Computed values

- NaLi2F3 (sodium lithium fluoride) (I4/mmm, No. 139), under uniaxial strain of +1% in the [001] direction: PBE strain energy Es 0.152 meV per atom, stress along the uniaxial loading direction (positive for tension) 0.831 GPa
- PdNiGe2 (palladium nickel germanide) (P21/m, No. 11), (001)-plane biaxial strain: +0.5%: PET-MAD-S 1.6 (machine-learned potential) strain energy Es 0.402 meV per atom, mean biaxial stress (tension positive) 0.866 GPa
- tetragonal barium titanate (P4mm, No. 99), under uniaxial strain of +1.2% in the [110] direction: PBEsol strain energy Es 1.472 meV per atom, stress along the uniaxial loading direction (positive for tension) 3.176 GPa
- Mg5In (P-62m), +0.75% uniaxial strain along [0001]: PBE strain energy Es 0.259 meV per atom, stress along the uniaxial loading direction (positive for tension) 0.263 GPa
- Cs3CuO (cesium copper oxide) (P63/mmc, No. 194), under uniaxial strain of +0.5% in the [1-100] direction: PBEsol strain energy Es -0.050 meV per atom
- SnF2 (P41212), +0.8% uniaxial strain along [100]: LDA (remark: doubtful: it includes the strain energy of another functional's geometry) strain energy Es 0.865 meV per atom
- Heusler FeCo2Si, (001)-plane biaxial strain: +1%: MACE-MPA-0 (machine-learned potential) strain energy Es 1.196 meV per atom, mean biaxial stress (tension positive) 1.812 GPa
- Fe4SnSi3 (R3), -0.5% uniaxial strain along [0001]: SevenNet-0 (machine-learned potential) strain energy Es 0.131 meV per atom, stress along the uniaxial loading direction (positive for tension) -0.683 GPa
- InAl4P3As2 (R3m), +0.8% biaxial strain in the (0001) plane: PET-OMat-S (machine-learned potential) strain energy Es 1.421 meV per atom, mean biaxial stress (tension positive) 1.225 GPa
- lithium hexafluorostannate (Li2SnF6) (P-31m, No. 162), under uniaxial strain of +0.5% in the [11-20] direction: r2SCAN strain energy Es 0.071 meV per atom, stress along the uniaxial loading direction (positive for tension) 0.447 GPa
- Ba2SrTi3O9 (barium strontium titanium oxide) (P4mm, No. 99), (001)-plane biaxial strain: -0.8%: rigid-ion Morse (force field) (remark: doubtful) strain energy Es 1.155 meV per atom, mean biaxial stress (tension positive) -1.859 GPa
- TiSn3O8 (titanium tin oxide) (Immm, No. 71), -4.5% strain along [100], no Poisson relaxation: PBE strain energy Es 32.69 meV per atom, stress along the uniaxial loading direction (positive for tension) -20.07 GPa